crystal	space group	theory	result
ScZrCu10 intermetallic	Pmmm, no. 47	r2SCAN meta-GGA	interband contribution to ε2 at 3 eV 12; interband contribution to ε2 at 5 eV 5.9
Y2Au4ZnGa3 intermetallic	P-4m2, no. 115	r2SCAN meta-GGA	interband contribution to ε2 at 0.5 eV 76; interband contribution to ε2 at 0.75 eV 45; interband contribution to ε2 at 1 eV 29; interband contribution to ε2 at 1.25 eV 16; interband contribution to ε2 at 1.5 eV 19; interband contribution to ε2 at 2 eV 9.5
barium gold bismuth arsenide Ba4AuBi2As2	C2/m, no. 12	r2SCAN+rVV10	interband contribution to ε2 at 3 eV 12; interband contribution to ε2 at 5 eV 7.1
Sc6Rh5Cu	Immm	r2SCAN meta-GGA	interband contribution to ε2 at 0.5 eV 125; interband contribution to ε2 at 0.75 eV 51; interband contribution to ε2 at 1 eV 30; interband contribution to ε2 at 1.25 eV 19; interband contribution to ε2 at 1.5 eV 14; interband contribution to ε2 at 2 eV 9.6
HfTa4Mo	C2/m	r2SCAN meta-GGA	interband contribution to ε2 at 3 eV 17; interband contribution to ε2 at 5 eV 16
Zr3GaC2	P63/mmc	r2SCAN meta-GGA	interband contribution to ε2 at 0.5 eV 35; interband contribution to ε2 at 0.75 eV 27; interband contribution to ε2 at 1 eV 23; interband contribution to ε2 at 1.25 eV 18; interband contribution to ε2 at 1.5 eV 17; interband contribution to ε2 at 2 eV 18
Sc4BiPSe2	P2/m, no. 10	r2SCAN meta-GGA	interband contribution to ε2 at 0.5 eV 7.9; interband contribution to ε2 at 0.75 eV 4.6; interband contribution to ε2 at 1 eV 4.3; interband contribution to ε2 at 1.25 eV 12; interband contribution to ε2 at 1.5 eV 11; interband contribution to ε2 at 2 eV 9.2
barium palladium aluminum silicide Ba2PdAl4Si3	P-4m2, no. 115	r2SCAN meta-GGA	interband contribution to ε2 at 0.5 eV 74; interband contribution to ε2 at 0.75 eV 35; interband contribution to ε2 at 1 eV 32; interband contribution to ε2 at 1.25 eV 32; interband contribution to ε2 at 1.5 eV 22; interband contribution to ε2 at 2 eV 16
La6Ge3TeSe2	C2/m, no. 12	r2SCAN+rVV10	interband contribution to ε2 at 3 eV 8.8; interband contribution to ε2 at 5 eV 8.6
BaAgAu2Ga2	P-3m1	r2SCAN meta-GGA	interband contribution to ε2 at 3 eV 13; interband contribution to ε2 at 5 eV 4.9
V4SnGeC2	P-6m2, no. 187	r2SCAN meta-GGA	interband contribution to ε2 at 0.5 eV 68; interband contribution to ε2 at 0.75 eV 53; interband contribution to ε2 at 1 eV 48; interband contribution to ε2 at 1.25 eV 28; interband contribution to ε2 at 1.5 eV 21; interband contribution to ε2 at 2 eV 18
CaPdCu4	F-43m	r2SCAN meta-GGA	interband contribution to ε2 at 3 eV 10; interband contribution to ε2 at 5 eV 5.4
FeBe5 intermetallic	F-43m, no. 216	r2SCAN meta-GGA	interband contribution to ε2 at 0.5 eV 67; interband contribution to ε2 at 0.75 eV 54; interband contribution to ε2 at 1 eV 41; interband contribution to ε2 at 1.25 eV 28; interband contribution to ε2 at 1.5 eV 23; interband contribution to ε2 at 2 eV 16
Mg3Pd5 intermetallic	Cmmm, no. 65	r2SCAN meta-GGA	interband contribution to ε2 at 0.5 eV 50; interband contribution to ε2 at 0.75 eV 20; interband contribution to ε2 at 1 eV 18; interband contribution to ε2 at 1.25 eV 21; interband contribution to ε2 at 1.5 eV 24; interband contribution to ε2 at 2 eV 19
D022-TiGa3	-	r2SCAN meta-GGA	interband contribution to ε2 at 0.5 eV 19; interband contribution to ε2 at 0.75 eV 18; interband contribution to ε2 at 1 eV 12; interband contribution to ε2 at 1.25 eV 15; interband contribution to ε2 at 1.5 eV 21; interband contribution to ε2 at 2 eV 22
Y3Rh2In3 intermetallic	P-62m, no. 189	r2SCAN meta-GGA	interband contribution to ε2 at 0.5 eV 101; interband contribution to ε2 at 0.75 eV 65; interband contribution to ε2 at 1 eV 46; interband contribution to ε2 at 1.25 eV 32; interband contribution to ε2 at 1.5 eV 18; interband contribution to ε2 at 2 eV 14
ScMgAu4 intermetallic	C2/m, no. 12	r2SCAN meta-GGA	interband contribution to ε2 at 0.5 eV 35; interband contribution to ε2 at 0.75 eV 26; interband contribution to ε2 at 1 eV 16; interband contribution to ε2 at 1.25 eV 15; interband contribution to ε2 at 1.5 eV 15; interband contribution to ε2 at 2 eV 15
ScMgSn intermetallic	P6_3/mmc, no. 194	r2SCAN meta-GGA	interband contribution to ε2 at 3 eV 18; interband contribution to ε2 at 5 eV 8.5
Mg6Rh5Au intermetallic	Cmmm, no. 65	r2SCAN meta-GGA	interband contribution to ε2 at 3 eV 7.9; interband contribution to ε2 at 5 eV 5.3
NiAl14 intermetallic	P4_2/mnm, no. 136	r2SCAN meta-GGA	interband contribution to ε2 at 0.5 eV 324; interband contribution to ε2 at 0.75 eV 189; interband contribution to ε2 at 1 eV 129; interband contribution to ε2 at 1.25 eV 78; interband contribution to ε2 at 1.5 eV 50; interband contribution to ε2 at 2 eV 25
Ca2PdZn6 intermetallic	P-3m1, no. 164	r2SCAN meta-GGA	interband contribution to ε2 at 0.5 eV 113; interband contribution to ε2 at 0.75 eV 61; interband contribution to ε2 at 1 eV 43; interband contribution to ε2 at 1.25 eV 37; interband contribution to ε2 at 1.5 eV 33; interband contribution to ε2 at 2 eV 15
BaPtIn3 intermetallic	P4/nmm, no. 129	r2SCAN meta-GGA	interband contribution to ε2 at 3 eV 13; interband contribution to ε2 at 5 eV 4.2
La3Rh4Al7 intermetallic	C2/m, no. 12	r2SCAN meta-GGA	interband contribution to ε2 at 0.5 eV 68; interband contribution to ε2 at 0.75 eV 57; interband contribution to ε2 at 1 eV 43; interband contribution to ε2 at 1.25 eV 36; interband contribution to ε2 at 1.5 eV 31; interband contribution to ε2 at 2 eV 21
silver copper selenide AgCu3Se2	C2/m, no. 12	r2SCAN meta-GGA	interband contribution to ε2 at 0.5 eV 3.1; interband contribution to ε2 at 0.75 eV 3.7; interband contribution to ε2 at 1 eV 5.9; interband contribution to ε2 at 1.25 eV 9.5; interband contribution to ε2 at 1.5 eV 12; interband contribution to ε2 at 2 eV 12
La2Rh2In3 intermetallic	C2/m, no. 12	r2SCAN meta-GGA	interband contribution to ε2 at 0.5 eV 62; interband contribution to ε2 at 0.75 eV 44; interband contribution to ε2 at 1 eV 25; interband contribution to ε2 at 1.25 eV 21; interband contribution to ε2 at 1.5 eV 19; interband contribution to ε2 at 2 eV 19
DyNiSn intermetallic	Pnma, no. 62	r2SCAN meta-GGA	interband contribution to ε2 at 0.5 eV 34; interband contribution to ε2 at 0.75 eV 18; interband contribution to ε2 at 1 eV 20; interband contribution to ε2 at 1.25 eV 19; interband contribution to ε2 at 1.5 eV 19; interband contribution to ε2 at 2 eV 14
scandium hafnium gallium germanide ScHfGaGe3	Amm2, no. 38	r2SCAN meta-GGA	interband contribution to ε2 at 3 eV 19; interband contribution to ε2 at 5 eV 12
scandium magnesium silicide ScMgSi	I4/mmm, no. 139	r2SCAN meta-GGA	interband contribution to ε2 at 0.5 eV 26; interband contribution to ε2 at 0.75 eV 27; interband contribution to ε2 at 1 eV 25; interband contribution to ε2 at 1.25 eV 22; interband contribution to ε2 at 1.5 eV 19; interband contribution to ε2 at 2 eV 19
Ba2Pt6SbP	C2/m, no. 12	r2SCAN meta-GGA	interband contribution to ε2 at 0.5 eV 47; interband contribution to ε2 at 0.75 eV 34; interband contribution to ε2 at 1 eV 27; interband contribution to ε2 at 1.25 eV 21; interband contribution to ε2 at 1.5 eV 20; interband contribution to ε2 at 2 eV 19
Au7Ga3 intermetallic	P6_3mc, no. 186	r2SCAN meta-GGA	interband contribution to ε2 at 0.5 eV 96; interband contribution to ε2 at 0.75 eV 56; interband contribution to ε2 at 1 eV 47; interband contribution to ε2 at 1.25 eV 41; interband contribution to ε2 at 1.5 eV 35; interband contribution to ε2 at 2 eV 24
La2IrPt4Ga3	P-4m2	r2SCAN meta-GGA	interband contribution to ε2 at 0.5 eV 71; interband contribution to ε2 at 0.75 eV 45; interband contribution to ε2 at 1 eV 38; interband contribution to ε2 at 1.25 eV 32; interband contribution to ε2 at 1.5 eV 27; interband contribution to ε2 at 2 eV 17
Ca2Rh4SnSb3	P-4m2	r2SCAN meta-GGA	interband contribution to ε2 at 3 eV 7.2; interband contribution to ε2 at 5 eV 6.5